Q: What does PET-OMat-S (machine-learned potential) give for MgHg₂ZnTe₄ (space group P-4m2)?
A: The volume per atom is 34 Å³ per atom.

Q: What does HSE06+D3(BJ) give for V2TiReS8 (space group Pmm2)?
A: The enthalpy of formation is -1.1 eV atom⁻¹.

Task: estimate the v2-sregTM result for TaZrWSi6 (space group Fmm2).
Answer: N(E) within ~0.2 eV of E_F 0.222 states/eV per atom

Task: estimate the SevenNet-l3i5 (machine-learned potential) result for Ca₂AlNbO₆ (space group I4/m).
Answer: volume per atom 11 Å³ per atom

Task: estimate the PBEsol+SOC result for KIrS2 (space group R3m).
Answer: enthalpy of formation -0.8 eV atom⁻¹

Task: estimate the r2SCAN result for Sc₃Ni₂Hg (space group P4/mmm) (on the lattice of Sc3Ni2Zn).
Answer: minimum optical phonon frequency ω_min at the Γ point (imaginary modes negative) 73.61 cm-1

Task: estimate the PBEsol result for CsCl-type RhIn (+1.6% biaxial strain in the (110) plane).
Answer: minimum optical phonon frequency ω_min at the Γ point (imaginary modes negative) 154.4 cm-1

Task: estimate the PBEsol result for FeCu₄S₄ (space group I-42m) (at 4.5 GPa).
Answer: total magnetic moment per atom 0.4 μB per atom

Task: estimate the PBEsol result for ScAlSe₂O₆F₂ (space group Pm).
Answer: CBM effective mass 1.60 m_0

Task: estimate the TPSS result for Mg4Sb2O (space group I4/mmm) (remark: doubtful: the gap is so narrow that the bands may be inverted).
Answer: direction-averaged hole mass m_h (harmonic mean) 0.348 m_0

Task: estimate the EAM (force field) result for WMoNiAl (space group F-43m).
Answer: K_0 144 GPa

Task: estimate the r2SCAN result for ZnCdSe₂ (space group Pmc2₁).
Answer: volume per atom 26 Å³ per atom